Simulation summary

Within DFT-LDA, Ni3C [P6322] is found to have an E_f of 0.01 eV per atom. Measurements on Ni3C (R-3c) find a formation enthalpy of 38.5 kJ/mol (298 K). Within RPA@r2SCAN, cubic WTi [Pm-3m] is found to have an E_f of 0.15 eV per atom. Within SOGGA, cubic Ni4RhTi [F-43m] is found to have an E_f of -0.30 eV per atom. Within DFT (PBEsol), tetragonal SnSiO4 [I-4m2] is found to have an E_f of -2.05 eV per atom. rhombohedral AuCuPt2Ba4 [R3m] (1 + 1 superlattice) was studied in r2SCAN meta-GGA, where its E_f equals -0.58 eV per atom. Within PET-OMat-S (machine-learned potential), tetragonal Ni2CoMn [P4/mmm] is found to have an E_f of -0.05 eV per atom. Within HSE06 hybrid DFT, MnNiSe2 [P-4m2] (remark: doubtful: it includes the strain energy of another functional's geometry) is found to have an E_f of 0.16 eV per atom. AgAu6In [P-6m2] was studied in r2SCAN+D3(BJ) (remark: doubtful: it includes the strain energy of another functional's geometry), where its E_f equals -0.11 eV per atom. monoclinic FeLaC2 [Cc] was studied in DFT (PBEsol), where its E_f equals -0.24 eV per atom. Within r2SCAN meta-GGA, L12 Ni3Pt [Pm-3m] is found to have an E_f of -0.09 eV per atom. trigonal In4Sb [P-3m1] was studied in r2SCAN meta-GGA, where its E_f equals 0.07 eV per atom. W4B3C3 [Amm2] (1 + 1 superlattice) was studied in DFT (PBEsol), where its E_f equals 0.30 eV per atom. Within PET-OMat-S (machine-learned potential), tetragonal Ga2CuAuLa [P4/nmm] is found to have an E_f of -0.57 eV per atom. cubic NbGaSrBaO6 [F-43m] (1 + 1 superlattice) was studied in N12, where its E_f equals -2.67 eV per atom. Within MACE-MPA-0 (machine-learned potential), tetragonal NiCoRh6 [P4/mmm] (1 + 1 superlattice) is found to have an E_f of 0.05 eV per atom. orthorhombic RhIrSrB2 [F222] (1 + 1 superlattice) was studied in r2SCAN meta-GGA, where its E_f equals -0.70 eV per atom.